Simulation summary

Q: What does PBEsol + Boltzmann transport give for fluorite CoSi2(110) under a thin melt-quenched Al2O3 layer (layer with 50 atoms nm⁻², mean of 2 structures, cell cross-section 120 Å²) (remark: the same calculation in r2SCAN missed its lab check on pure metals; a learned potential made the layer; the bare face reconstructs in this cell)?
A: The diffuseness 1 - p of electron scattering (share of drift momentum lost, 0 if specular) is 0.802, the added resistivity times thickness per surface of a thick film (averaged over current directions) is 13.60 μΩ cm nm, the added resistivity times thickness per surface of a thick film (current along [1-10]) is 14.22 μΩ cm nm and the added resistivity times thickness per surface of a thick film (current along [001]) is 12.99 μΩ cm nm.

Q: What does r2SCAN with a full core hole give for an O atom (of a hydroxyl; neighbours In at 2.18 Å (which has 6 O), In at 2.19 Å (6 O), In at 2.27 Å (5 O); H at 0.984 Å; 0.98 Å from the defect) at interstitial H (charge +1; as a hydroxyl; nearest metals In at 2.3 Å, In at 2.5 Å, In at 2.6 Å, Ga at 2.6 Å and In at 3.2 Å) in amorphous mixed oxide of indium, gallium and zinc in the atomic proportions 5:1:3 (1 eV broadening, energies calibrated against the measured ZnO peak) (remark: not checked against measurements; a learned potential made the glass)?
A: The peak cross-section of the O K-edge absorption (1st of 2 peaks) is 1.48 Mb and the peak cross-section of the O K-edge absorption (2nd of 2 peaks) is 0.99 Mb.

Task: estimate the HSE06-D3(BJ)//r2SCAN+rVV10 with a CCSD(T) cluster correction result for the etch step H2O2(g) → H2O (near the surface, with no covalent bond to it) + O (on the site's own Si and its neighbour Si), with the surface's Si-Si (the named bond) parted (the first reaction of H2O2 near the Si-Si dimer bond of (*O)(*Si)(*SiH)SiH; O inserted in one of its back bonds) on Si(100)-(2×1), with one H on each dimer atom (1.18 nm² cell) (remark: not checked against measurements).
Answer: adsorption energy before reaction (negative if bound) -0.32 eV and reaction energy (from the separated reactants to the product) -5.97 eV

Q: What does ωB97M(2)//PBE0-D3(BJ) give for the gas-phase reaction SiCl3OC(CH3)(CHC(CH3)(O)) → SiCl3OC(CH3)(CHC(CH2)(O)) + H (remark: not checked against measurements)?
A: The reaction enthalpy at 298 K is 389.4 kJ/mol.

Q: What does GGA-PBEsol give for Ru_6 cluster on the clean TaC(100) surface (unreacted on the surface) (remark: the same calculation in r2SCAN+rVV10 missed its lab check; a larger cell may hold a lower, longer shape)?
A: The energy of the heaped or upright form less the flat-lying form is 0.39 eV.

Q: What does GGA-PBEsol give for BaZrO₃ perovskite ((110) film at -2% biaxial strain, space group Imma, pseudocubic axes a ≤ b, single domain at 0 K and fixed strain) (remark: not checked against measurements)?
A: The lowest principal static permittivity is 36.9, the middle principal static permittivity is 46.1 and the highest principal static permittivity is 49.6.

Task: estimate the binary-encounter-Bethe (BEB) theory on Hartree-Fock orbitals with an ωB97M-V threshold result for gaseous MoF5(NCO) (name: pentafluoro(isocyanato)molybdenum) (remark: not checked against measurements; Hartree-Fock's electronic state may differ from DFT's).
Answer: electron-impact ionization rate coefficient (Maxwellian electrons, kT = 2 eV) 4.2e-17 m³/s, electron-impact ionization rate coefficient (Maxwellian electrons, kT = 3 eV) 5.3e-16 m³/s, electron-impact ionization rate coefficient (Maxwellian electrons, kT = 5 eV) 5.4e-15 m³/s and electron-impact ionization rate coefficient (Maxwellian electrons, kT = 10 eV) 4.3e-14 m³/s

Task: estimate the HSE06 result for F on C's site next to a vacancy of C in 4H-SiC (P63mc) (4H polytype, charge 0, spin 1/2, on the quasi-cubic site of C and the quasi-cubic site of C, about C1 symmetry, nucleus: C with 4 Si at 1.86 to 1.89 Å, 4.57 Å from the atom with the most spin).
Answer: isotropic ¹³C hyperfine coupling a 24.7 MHz, axial ¹³C hyperfine coupling b (A∥ = a + 2b) 0.80 MHz, net spin on the atom (in its Voronoi cell) 0.012 electrons, net s spin on the atom (in its PAW sphere) 0.003 electrons and net p spin on the atom (in its PAW sphere) 0.004 electrons

Task: estimate the r2SCAN + a Boltzmann size-effect model result for ZrCo₂Si₂ (I4/mmm, no. 139) (monocrystalline with (101) top facet, current flow in the plane of that facet and normal to [010], zero surface specularity) (remark: not checked against measurements; its bulk resistivity comes from a calculation that missed its lab check).
Answer: square-wire resistivity at 295 K (5 nm wide) 24.9 μΩ cm, square-wire resistivity at 295 K (10 nm wide) 16.6 μΩ cm and square-wire resistivity at 295 K (20 nm wide) 12.6 μΩ cm

Q: What does ωB97M-V//ωB97X-D3(BJ) give for the gas-phase dissociation GaMe2(SMe) → GaMe2 + SMe (remark: not checked against measurements)?
A: The bond dissociation energy at 0 K is 3.56 eV.

Task: estimate the r2SCAN+rVV10 result for wurtzite GaN with Ca on 33.3% of the cation sites and Nb on 16.7% of the cation sites (stress-free, one quasi-random Ga24Ca16Nb8N48 cell).
Answer: volume per cation site 27.62 Å³, c/a ratio 1.532 and mean internal parameter u 0.3902

Task: estimate the r2SCAN+rVV10 result for the reaction F(g) → F(surface) on iridium (111) surface, bare before adsorption, with 1.3 × 10¹⁴ F atoms/cm² adsorbed (periodic surface cell, 0.76 nm² in area) (remark: this method missed its lab check).
Answer: mean reaction energy (from zero up to this coverage) -3.51 eV

Task: estimate the r2SCAN+rVV10//PBE0-D3(BJ) result for the gas-phase reaction MoO2(acac)2 → MoO2(CH3C(O)CHC(CH2)O) + Hacac (Hacac: acetylacetone (enol), acac: acetylacetonate) (remark: the same calculation in ωB97M-V missed its lab check on main-group barriers; the saddle lies below the separated products).
Answer: activation enthalpy at 298 K (one step) 156.3 kJ/mol

Task: estimate the HSE06 + one-dimensional multiphonon theory result for S_{O} in m-hafnium oxide (O site with Hf coordination number 3 and average bond distance 2.08 Å, supercell moment 0 μB for charge +4, 1 μB for charge +3, metastable atomic arrangement for charge +3) (remark: it has rearranged away from the named sites; the same atoms are lower as another defect; one charge is never the lowest (negative U); the host also self-traps holes; the repulsion is overstated; depends on where the coupling is taken; such values missed their lab check badly, and real capture can be far faster).
Answer: direct multiphonon capture cross-section at 300 K (hole capture at charge +3) 2.8e-23 cm², direct multiphonon capture cross-section at 450 K (hole capture at charge +3) 4.3e-22 cm², direct multiphonon capture coefficient at 300 K (hole capture at charge +3) 1.8e-16 cm³/s and activation energy of the capture cross-section near 300 K (hole capture at charge +3) 0.19 eV

Task: estimate the r2SCAN+rVV10 result for InMe3 adsorbed on bare RuAl(110) (coverage 1.00 per nm², intact) (remark: at best metastable, as a reacted form is lower in r2SCAN+rVV10).
Answer: deformation energy of the surface 0.52 eV, deformation energy of the adsorbate 0.78 eV, interaction energy of the deformed adsorbate and surface -2.86 eV and nonlocal dispersion term of the adsorption energy -0.54 eV

Q: What does LAK give for CaPdIn (Pnma, no. 62) (r2SCAN-relaxed structure, b < a < c)?
A: The product ρλ of resistivity and mean free path (constant mean free path, along a) is 20.2 ×10⁻¹⁶ Ω m², the product ρλ of resistivity and mean free path (constant mean free path, along b) is 11.4 ×10⁻¹⁶ Ω m², the product ρλ of resistivity and mean free path (constant mean free path, along c) is 25.5 ×10⁻¹⁶ Ω m² and the product ρλ of resistivity and mean free path (constant mean free path, from the conductivity's mean over directions) is 17.0 ×10⁻¹⁶ Ω m².

Task: estimate the scalar-relativistic ωB97M-V result for a neutral Mg atom interacting with a neutral In atom in vacuum (lowest electronic state found, head-on collision, vs. center-of-mass energy) (remark: not checked against measurements).
Answer: distance of closest approach (at 1 eV) 2.269 Å, distance of closest approach (at 3 eV) 2.000 Å, distance of closest approach (at 10 eV) 1.630 Å, distance of closest approach (at 30 eV) 1.302 Å, distance of closest approach (at 100 eV) 1.009 Å and distance of closest approach (at 300 eV) 0.765 Å

Task: estimate the r²SCAN result for a freestanding 1.9 nm (101̄0) film of osmium (Os) (P6₃/mmc, no. 194) (16 atomic layers thick, outermost Os layer on each side 0.79 Å from the subsurface layer before relaxation) (remark: this method missed its lab check on elements' work functions; magnetic here, unlike the bulk, perhaps spuriously).
Answer: work function 5.12 eV

Q: What does binary-encounter-Bethe (BEB) theory on Hartree-Fock orbitals with an ωB97M-V threshold give for gaseous SiHClBr (name: bromochlorosilyl radical) (remark: not checked against measurements)?
A: The peak total electron-impact ionization cross section is 10.4 Å² and the electron energy at the peak of the ionization cross section is 64 eV.

Q: What does RPBE on rescaled r2SCAN geometries give for the Ti-F pair (Ti on Al's site and F off-centre on a vacant Al site) in Al (Fm-3m) (108-site supercell) (remark: not checked against measurements; takes r2SCAN's k-mesh correction, which is too large for this functional; may include binding to the vacancy beside F; the interaction reaches far, so further shells and periodic images may matter; may not be converged with the k-mesh; only an order of magnitude, with no vibrational entropy)?
A: The log10 of the equilibrium pairing constant (the pairs' concentration over the product of the lone atoms', all per host atom, in dilute solution at 100 °C) is 2.5 and the log10 of the equilibrium pairing constant (the pairs' concentration over the product of the lone atoms', all per host atom, in dilute solution at 400 °C) is 1.9.

Task: estimate the RPBE//r2SCAN+rVV10 result for a neutral P atom on As's site in β phase of the clean GaAs(001)-c(4×4) surface (slab model with a 1.28 nm² lateral cell) (remark: r2SCAN+rVV10 missed its lab check).
Answer: segregation energy from the eighth atomic layer to the top atomic layer (negative if favourable) 0.42 eV, segregation energy from the eighth atomic layer to the second atomic layer (a fourfold site next to two anions) (negative if favourable) 0.11 eV, segregation energy from the eighth atomic layer to the second atomic layer (a threefold site next to one anion) (negative if favourable) 0.26 eV, segregation energy from the eighth atomic layer to the fourth atomic layer (negative if favourable) -0.09 eV and segregation energy from the eighth atomic layer to the sixth atomic layer (negative if favourable) 0.01 eV

Task: estimate the r2SCAN+rVV10 result for pyrrole adsorbed on a free monolayer of MoS2 (molecularly adsorbed at 0.72 per nm²).
Answer: shortest nonbonded distance from adsorbate N to surface S 3.22 Å

Q: What does transition-state theory on optB88-vdW//r2SCAN+rVV10 give for the reaction O-[C4H12NSi]* + RuCp2 → O-Ru(C5H5)* + [C4H12NSi]C5H5 (RuCp2 = bis(cyclopentadienyl)ruthenium) at a full inhibitor layer of bis(dimethylamino)dimethylsilane (bound by SiMe2(NMe2)2 + H* → SiC4H12N* + C2H7N; 2.1 per nm²), less one molecule per cell, on amorphous SiO₂ with 4.1 OH/nm² (lateral cell area 1.45 nm², under 10 Pa of gas) (remark: not checked against measurements; a higher saddle may lie on the way; from a constrained structure, not a true saddle; one patch of a glass that a learned potential made; the reference layer relaxed to a lower form; the slab has a lower form; with estimated vibrations)?
A: The log10 of the net rate per site in s⁻¹, ignoring competing reactions (150 °C) is -34.4, the log10 of the net rate per site in s⁻¹, ignoring competing reactions (250 °C) is -27.1 and the log10 of the net rate per site in s⁻¹, ignoring competing reactions (350 °C) is -22.8.

Task: estimate the r2SCAN+rVV10//rev-vdW-DF2 result for C2 dissociation (C2* → 2 C*) over Ru(101̄1) (remark: not checked against measurements).
Answer: reaction energy (each species adsorbed separately) -1.73 eV

Q: What does r²SCAN give for wurtzite AlN doped with Mg on 12.5% of cation sites and charge-compensated by vacancies on 4.17% of the N sites (0 GPa, Al₄₂Mg₆N₄₆ quasirandom supercell, single configuration)?
A: The longitudinal sound speed along c at open circuit is 10.35 km/s.

Task: estimate the HISS result for substitutional F at the O site in amorphous InGaZnO₄ quenched at 270 K/ps (O site, original bond lengths Ga–O 1.88 Å, In–O 2.18 Å, Ga–O 2.22 Å, In–O 2.30 Å) (remark: a learned potential made the glass; not checked against measurements; one site in one model; may include the glass's own relaxation; includes a lasting rearrangement of the glass).
Answer: transition level below conduction band (+1/-1) -0.15 eV

Q: What does HSE06+rVV10 on r2SCAN+rVV10 geometries give for isolated Ta atom on substrate-free 1H-MoSe₂ single layer with a through-thickness Se divacancy, one Se atom missing from each face at the same lateral site (remark: the same calculation in r2SCAN+rVV10 missed its lab check)?
A: The binding energy (at its deepest site, against the free atom, positive if bound) is 6.96 eV, the energy relative to the free atom (at the transition state for passing through) is -5.19 eV, the energy relative to an adatom on the pristine sheet (at its deepest site) is -4.57 eV and the energy relative to an adatom on the pristine sheet (at the transition state for passing through) is -2.80 eV.

Task: estimate the ωB97M-V//ωB97X-D3(BJ) result for the gas-phase dissociation Hf(NHMe)(OMe)3⁺ → Hf(NHMe)(OMe)2⁺ + OCH3 (remark: not checked against measurements).
Answer: dissociation energy at 0 K 3.21 eV

Q: What does ωB97X-D3(BJ) give for gaseous MoOCl(NEt2)⁺ (doublet, cation of: chloro(diethylamido)oxomolybdenum)?
A: The Mo-O distance is 1.632 Å, the Mo-Cl distance is 2.218 Å, the Mo-N distance is 1.855 Å, the Cl-Mo-N angle is 123 degrees, the Cl-Mo-O angle is 119 degrees and the N-Mo-O angle is 114 degrees.

Q: What does HSE06 ΔSCF on r2SCAN geometries give for an O atom (neighbours Ga at 1.84 Å (which has 4 O), Ga at 1.89 Å (5 O), Ga at 2.13 Å (5 O); 2.47 Å from the defect) at an O vacancy holding one H (charge -1; as H on metal; the missing O was bonded to 3 Ga; nearest metals Ga at 1.3 Å, Ga at 1.6 Å, Ga at 2.6 Å, Ga at 3.5 Å and Ga at 3.5 Å) in Ga₂O₃ in the amorphous phase (remark: not checked against measurements; a learned potential made the glass; metals trap two of the electrons, and in HSE06 such forms are almost never as stable as charge +1; without the cell's charged background, about 0.2 eV higher per unit of positive charge)?
A: The core-level O 1s binding-energy shift (relative to its element's mean in the defect-free film) is -1.10 eV.

Q: What does rev-vdW-DF2//r2SCAN+rVV10 give for the removal of one surface atom as CuO(g) on copper (110) surface, bare before adsorption, with 1.4 × 10¹⁴ O atoms/cm² adsorbed (periodic surface cell, 0.72 nm² in area) (remark: not checked against measurements; an upper bound)?
A: The removal energy (at the easiest site found, with any ligands taken from the surface) is 5.16 eV.

Q: What does r2SCAN+rVV10 with PBEsol's Born charges and ε∞ give for a rutile TiO₂/SiO₂ (100) superlattice (2 and 2 cation planes in turn, stress-free, space group Pmn21, the ideal rutile cell's axes, single domain at 0 K and fixed strain) (remark: this method missed its lab check; undoped rutile TiO2 comes out much too soft)?
A: The permittivity between fields of ±1 MV/cm (normal to the layers) is 21.7, the polarization induced by 1 MV/cm (normal to the layers) is 1.83 μC/cm² and the energy density stored at 1 MV/cm (normal to the layers) is 0.91 J/cm³.